Computed values

DD-r2SCAN run on alpha-quartz SiO2, C atom occupying a Si lattice site paired with a vacancy on the O sublattice, spin state with total moment 1 μB for defect charge +1 and 0 μB for defect charge 0, metastable form of the defect at charge +1 (remark: one charge is never the lowest (negative U); such values missed their lab check) finished: vertical emission energy if radiative (electron capture at charge +1) = 2.25 eV, vertical photoionization energy (electron release from charge 0) = 9.36 eV, vertical emission energy if radiative (hole capture at charge 0) = 1.22 eV, vertical photoionization energy (hole release from charge +1) = 8.33 eV
HISS run on β-Si3N4 (P63/m), Ti on Si's site next to a vacancy of N, on the N site with 3 Si neighbours at a mean 1.73 Å, net spin 0 μB at charge +3 and 1 μB at charge +2, in a metastable form at charge +3 (remark: one charge is never the lowest (negative U); such values missed their lab check) finished: vertical emission energy if radiative (electron capture at charge +3) = 4.99 eV, vertical photoionization energy (hole release from charge +3) = 1.64 eV
HSE06 run on monoclinic HfO2, Nb atom occupying a Hf lattice site paired with a Si atom occupying a Hf lattice site, spin state with total moment 2 μB for defect charge -1 and 1 μB for defect charge -2, metastable form of the defect at charge -2 (remark: the host also self-traps holes; such energies were too low in their lab check) finished: vertical emission energy if radiative (hole capture at charge -2) = 4.55 eV
DD-r2SCAN run on diamond cubic Si (Fd-3m), N on Si's site next to Pt on Si's site, net spin 0 μB at charge +1 and 1 μB at charge 0 (remark: one charge is never the lowest (negative U); such values missed their lab check) finished: vertical emission energy if radiative (electron capture at charge +1) = 0.52 eV, vertical photoionization energy (electron release from charge 0) = 0.76 eV, vertical emission energy if radiative (hole capture at charge 0) = 0.39 eV, vertical photoionization energy (hole release from charge +1) = 0.62 eV
DD-r2SCAN run on MgO (Fm-3m), Pd on Mg's site, net spin 2 μB at charge 0 and 1 μB at charge -1 (remark: such values missed their lab check) finished: vertical emission energy if radiative (electron capture at charge 0) = 1.70 eV, vertical photoionization energy (electron release from charge -1) = 4.59 eV, vertical emission energy if radiative (hole capture at charge -1) = 4.03 eV, vertical photoionization energy (hole release from charge 0) = 6.93 eV
r2SCAN run on wurtzite AlN (P63mc), Mg on Al's site next to a vacancy of Al, net spin 2 μB at charge 0 and 3 μB at charge -1 (remark: the spin is unsure; may be a broken-symmetry spin state; such energies were too low in their lab check) finished: vertical emission energy if radiative (electron capture at charge 0) = 3.65 eV, vertical photoionization energy (electron release from charge -1) = 4.47 eV, vertical emission energy if radiative (hole capture at charge -1) = 0.44 eV, vertical photoionization energy (hole release from charge 0) = 1.25 eV
r2SCAN run on monoclinic ZrO2, C atom occupying an O lattice site, 3-coordinate O site, mean O–Zr bond length 2.09 Å, spin-only moments 1 μB (charge +5) and 0 μB (charge +4), charge +4 in a higher-lying local minimum (remark: it has rearranged away from the named sites; one charge is never the lowest (negative U); such energies were too low in their lab check) finished: vertical emission energy if radiative (electron capture at charge +5) = 0.78 eV, vertical photoionization energy (electron release from charge +4) = 3.88 eV
HSE06 run on 4H-SiC (P63mc), C on Si's site next to a vacancy of Si, on the hexagonal site of Si and the hexagonal site of Si, net spin 1 μB at charge +1 and 0 μB at charge 0 (remark: the same atoms are lower as another defect; may be a broken-symmetry spin state; the spin is unsure; such energies were too low in their lab check) finished: vertical emission energy if radiative (electron capture at charge +1) = 1.75 eV, vertical photoionization energy (hole release from charge +1) = 1.39 eV